{"compound": "monoclinic FeO2Cl", "space_group": "#12", "method": "r²SCAN", "mean distance from the Cl site to its 2 nearest neighbours [Å]": 2.106}
{"compound": "monoclinic C4H7BrClNS2", "space_group": "#9", "method": "HSE", "mean distance from the Cl site to its 2 nearest neighbours [Å]": 2.440}